HSE06+D3(BJ) run on As4SOSe4 (Cm) (remark: doubtful: the cell and its end members may not have kept one structure) finished: energy of mixing from As2SSe2 and As2OSe2 in the C2/m structure = 26.67 meV/atom